Calculated properties

GaHf$_{4}$Ge (P4/nbm), superlattice with 1/1 periodicity by GGA-PBEsol → density of states within about 0.4 eV of the Fermi level 0.742 states/eV per atom
ordered AlSb$_{0.5}$As$_{0.5}$ (P$\bar{4}$2$_{1}$m), superlattice with 2/2 periodicity by GGA-PBEsol → onset of strong absorption (10 per μm) 2.228 eV, reflectance at 589 nm 38.43 %, refractive index at 589 nm 4.252, extinction coefficient at 589 nm 0.200, refractive index at 193 nm 0.986, extinction coefficient at 193 nm 2.423
Ni$_{5}$Fe (Cmmm) by r²SCAN → lattice constant a 3.505 Å, lattice constant b 10.45 Å, lattice constant c 3.513 Å, density 9.020 g/cm³, mean distance to the nearest neighbour 2.458 Å, mean distance from Ni to its 12 nearest neighbours 2.475 Å
ordered Ta$_{0.5}$Nb$_{0.5}$S$_{2}$ (P$\bar{6}$m2), superlattice with 3/3 periodicity by r2SCAN+D3(BJ) → formation energy -1.28 eV per atom
Sn$_{2}$Hf$_{2}$S$_{2}$Se$_{5}$Te (P3m1), superlattice with 2/2 periodicity by rev-vdW-DF2 → volume 25.5 Å³ per atom
Ag$_{2}$SiTeSe$_{2}$ (Cmc2$_{1}$) by r²SCAN (remark: doubtful) → hole mass (harmonic mean over directions) 0.593 m_e
Zr$_{2}$Cu$_{2}$AgNaS$_{6}$ (C2/m), superlattice with 2/2 periodicity by DFT-LDA (remark: doubtful: it includes the strain energy of another functional's geometry) → formation energy -1.17 eV per atom
AuAg (P4/nmm), superlattice with 2/2 periodicity by r²SCAN (remark: doubtful: the cells may differ in a second way, such as a distortion that only some of them made, so their differences needn't come from the stated change) → mean distance to the nearest neighbour 2.846 Å, lattice constant a 3.449 Å, lattice constant c 5.925 Å, mean distance from Au to its 8 nearest neighbours 2.856 Å, mean distance from Ag to its 8 nearest neighbours 2.851 Å
CsRbMg2Sb2 (P4mm) by EV93 → mean electron effective mass 0.29 electron masses
GaAlPdLa (C2/m), superlattice with 2/2 periodicity by PET-MAD-S 1.6 (machine-learned potential) → formation energy -0.83 eV per atom
ZrCeSr$_{2}$N$_{4}$ (P2/m), superlattice with 1/1 periodicity by PET-OMat-S+D3(BJ) (machine-learned potential) → formation energy -1.43 eV per atom
GaLa$_{3}$Mg$_{2}$ (Cmmm) by SOGGA (remark: doubtful: it includes the strain energy of another functional's geometry) → formation energy -0.25 eV per atom